First-principles data

HSE12 run on Co4FePtNi12 (space group P-1), -2% uniaxial deformation along [100] finished: calculated band-gap energy = 0.00 eV
PBEsol+SOC run on U3RuRh2Sn3 (space group P-6), (0001) biaxial strain, ε = +1% finished: calculated band-gap energy = 0.00 eV